Within GGA-PBE, Cd<sub>2</sub>ZnS<sub>2</sub>Se (Imm2) is found to have a hole mass (harmonic mean over directions) of 0.252 m_e.

Within PW91, molybdenum is found to have a density of states within about 0.2 eV of the Fermi level of 0.638 states/eV per atom, a mean Fermi velocity of 7.826 10⁵ m/s, a shear modulus (Hill average) of 115.7 GPa, a Young's modulus (Hill average) of 302.3 GPa, an elastic constant C11 of 459.1 GPa and an elastic constant C12 of 160.1 GPa. In experiments on it, the shear modulus is 125 GPa (polycrystal, 293 K), the Young's modulus is 331 GPa (298 K), the C11 is 460 GPa (bcc) and the C12 is 176 GPa (bcc, single crystal, 298 K).